Calculated properties

r²SCAN run on MgZr2Hg3 in P4/mmm finished: average volume per atom = 20.8 Å³/atom